DFT results

## hexagonal Sc$_{6}$RhIn$_{2}$ (P$\bar{6}$2m, no. 189)
r²SCAN results
spontaneous magnetization: 0.14 T
Fermi-level spin polarization: 49 %